Computed values

1. SiBPO6 (P1): DFT-r2SCAN computed minimum direct energy gap 7.15 eV
2. TbMn$_{2}$Si$_{2}$ (I4/mmm): DFT-PBE enthalpy of formation -0.61 eV atom⁻¹
3. Sr$_{2}$Au$_{9}$Cd$_{8}$ (R-3m): DFT-r2SCAN enthalpy of formation -0.34 eV atom⁻¹
4. U$_{3}$Ir$_{4}$Ge$_{4}$ (Cm): DFT-r2SCAN mean atomic volume 18.8 Å3/atom
5. Ir$_{2}$Be (R-3m): optB86b-vdW enthalpy of formation -0.15 eV atom⁻¹
6. Pt$_{2}$CuZn (R-3m), no spin: DFT-r2SCAN enthalpy of formation -0.40 eV atom⁻¹
7. TiFe$_{5}$ (F-43m): DFT-r2SCAN total magnetic moment per atom 1.93 μB/atom
8. Cs$_{2}$ZnSiO$_{4}$ (Cm): DD-r2SCANH with spin-orbit coupling computed E$_{g}$ 7.58 eV